Computed values

Task: estimate the r2SCAN with half a core hole result for the O atom (of those within 4 Å) whose 1s level changes most at an O vacancy (charge 0) in indium gallium oxide (amorphous, 2 In per 1 Ga) (remark: such values missed their lab check; a learned potential made the glass; some sites may ionize in a larger cell; some sites aren't minima in HSE06; some sites include a lasting rearrangement of the glass).
Answer: scatter (1σ) of the shift of the centroid of the O K-edge absorption (over 29 sites) 0.19 eV, shift of the centroid of the O K-edge absorption (relative to the same atom without the defect, mean over the 4 sites where it's bonded to 2 In and 1 Ga) -0.16 eV, shift of the centroid of the O K-edge absorption (relative to the same atom without the defect, mean over the 6 sites where it's bonded to 2 In and 2 Ga) -0.16 eV, shift of the centroid of the O K-edge absorption (relative to the same atom without the defect, mean over the 8 sites where it's bonded to 3 In and 1 Ga) -0.19 eV, shift of the centroid of the O K-edge absorption (relative to the same atom without the defect, mean over the 3 sites where it's bonded to 4 In) -0.25 eV and shift of the centroid of the O K-edge absorption (relative to the same atom without the defect, mean over the 5 sites where it's bonded to 1 In and 2 Ga) -0.20 eV